| compound | case | theory | theoretical band-gap energy [eV] |
|---|---|---|---|
| metallic silver | film with its surfaces parallel to the (0001) planes, about 14 Å thick, with titanium in place of the outermost silver | PBE | 0.00 |